Computed values

## monoclinic Ga2PdI4Br2Cl2 [C2/m, monoclinic]
r²SCAN+rVV10 results
calculated band gap: 1.54 eV

## KAgSn2Cl6 [P1]
hybrid DFT (HSE06) results
calculated band gap: 3.76 eV